Computed values

## Cs2SnI6 in Fm-3m, (111) surface, 20.0 Å film
revPBE results
calculated band gap: 0.44 eV